DFT results

Ta2Se (space group P4/nmm); vdW-DF3-opt2; net magnetic moment 0.00 μB/atom
BaNb4O17Ti3 (space group Cmcm); r2SCANh; net magnetic moment 0.00 μB/atom
CoO10P2Ti2 (space group P21/c); r2SCAN+U (remark: the magnetic order is undecided); net magnetic moment 0.20 μB/atom
MgP2 (space group Pna21); r2SCAN+rVV10; net magnetic moment 0.00 μB/atom
La3B2N4 (space group Immm); optB86b-vdW; net magnetic moment 0.00 μB/atom
rock-salt indium nitride (space group Fm-3m); r2SCAN; net magnetic moment 0.00 μB/atom
Al2Ge3Mn3O12 garnet; r2SCAN+U (remark: the magnetic order is undecided); net magnetic moment 0.00 μB/atom
Cu2MgO8P2 (space group P21/c); r2SCAN+U; net magnetic moment 0.00 μB/atom
niobium tetrachloride (space group C2/m); r2SCAN+rVV10; net magnetic moment 0.00 μB/atom
Li4YAs2 (space group R-3m); PBEsol; net magnetic moment 0.00 μB/atom
CdMgO4Zn2 (space group I-42m); r2SCAN; net magnetic moment 0.00 μB/atom
O14RaTa8 (space group Pbam); r2SCAN; net magnetic moment 0.00 μB/atom